{"compound": "HfZrO4", "space_group": "P-4m2", "system": "interstitial Hf", "method": "r2SCAN with HSE06 band edges", "remark": "further charges may be stable", "unpaired-electron count n_unp at a net charge of +4": 0.00, "unpaired-electron count n_unp at a net charge of +2": 0.00, "unpaired-electron count n_unp at a net charge of +1": 1, "unpaired-electron count n_unp at a net charge of 0": 0.00}